{"compound": "Tl₂Ba₂GeSe₅", "space_group": "P2₁, monoclinic", "method": "r2SCAN", "cell volume per atom [Å3/atom]": 35.1}
{"compound": "Mn₂Fe₂OsF₁₅", "space_group": "C2/c, monoclinic", "method": "r²SCAN+U", "cell volume per atom [Å3/atom]": 13.1}
{"compound": "CuMgCrTe₃", "space_group": "Pmmm, orthorhombic", "method": "r²SCAN+rVV10", "cell volume per atom [Å3/atom]": 25.8}
{"compound": "Cu3Si3B2", "space_group": "P1", "method": "r2SCAN", "cell volume per atom [Å3/atom]": 12.8}
{"compound": "W₃C₂", "space_group": "Pnma, orthorhombic", "method": "r2SCAN", "cell volume per atom [Å3/atom]": 11.3}
{"compound": "NaMn3AlO8", "space_group": "R-3m", "method": "HSE06", "cell volume per atom [Å3/atom]": 10.4}
{"compound": "CrTi2N4", "space_group": "Fd-3m", "method": "r2SCAN", "cell volume per atom [Å3/atom]": 10.4}
{"compound": "Ba₃ZrO₅", "space_group": "P4/ncc, tetragonal", "method": "r2SCAN", "cell volume per atom [Å3/atom]": 19.8}